Computed values

Within PET-OMat-S+D3(BJ) (machine-learned potential), half-Heusler YNiBi (F-43m) (+2% biaxial strain in the (001) plane) is found to have an energy relative to the unstrained structure of 10.47 meV per atom and a mean in-plane normal stress in the tension-positive convention of 3.675 GPa.
Within optPBE-vdW, Sb₄Te₃ (R3̄m) (-2.25% biaxial strain in (0001), no Poisson relaxation) is found to have an energy relative to the unstrained structure of 10.43 meV per atom and a mean in-plane normal stress in the tension-positive convention of -2.266 GPa.
double perovskite LiLa₂NbO₆ (+2.4% biaxial strain in (001), no Poisson relaxation) was studied in PBEsol, where its energy relative to the unstrained structure equals 9.796 meV per atom and its mean in-plane normal stress in the tension-positive convention equals 5.000 GPa.
CsHgGaF₆ (P312) ([112̄0]–[11̄00] shear strain: +4.5%) was studied in r²SCAN, where its energy relative to the unstrained structure equals 0.803 meV per atom and its τ equals 0.315 GPa.
L10 CoPt (P4/mmm) (-2.25% biaxial strain in (001), no Poisson relaxation) was studied in MEAM (force field), where its energy relative to the unstrained structure equals 25.62 meV per atom and its mean in-plane normal stress in the tension-positive convention equals -14.41 GPa.
Within PET-MAD-S 1.6 (machine-learned potential), L12 titanium trialuminide (Pm3̄m) (-2% [110] uniaxial strain) is found to have an energy relative to the unstrained structure of 3.244 meV per atom and a uniaxial stress (tension positive) of -3.601 GPa.
IrCu₄Ag (P3m1) (+3% uniaxial deformation along [112̄0], cell otherwise fixed) was studied in HISS, where its energy relative to the unstrained structure equals 7.252 meV per atom and its uniaxial stress (tension positive) equals 6.124 GPa.
TaPd7 (I4/mmm) (+3% biaxial strain in the (110) plane, other dimensions held) was studied in SevenNet-0 (machine-learned potential), where its energy relative to the unstrained structure equals 27.23 meV per atom and its mean in-plane normal stress in the tension-positive convention equals 8.499 GPa.
MgHg2ZnTe4 (P-4m2) (+1% uniaxial strain along [001], other dimensions held) was studied in PBEsol, where its energy relative to the unstrained structure equals 0.540 meV per atom and its uniaxial stress (tension positive) equals 0.532 GPa.
Mn3Sn (Fm-3m) (-1.5% uniaxial strain along [001]) was studied in HSE06 (remark: not the ground state; doubtful), where its energy relative to the unstrained structure equals -0.254 meV per atom and its uniaxial stress (tension positive) equals 0.246 GPa.
Fe₆Ga₂N (P4/mmm) ((001) in-plane biaxial strain of +1.6%) was studied in SevenNet-l3i5 (machine-learned potential), where its energy relative to the unstrained structure equals 3.216 meV per atom and its mean in-plane normal stress in the tension-positive convention equals 2.772 GPa.
Within r²SCAN, Sc₅AlGaN₇ (R3m) ((0001) in-plane biaxial strain of -0.5%) is found to have an energy relative to the unstrained structure of 1.018 meV per atom and a mean in-plane normal stress in the tension-positive convention of -2.686 GPa.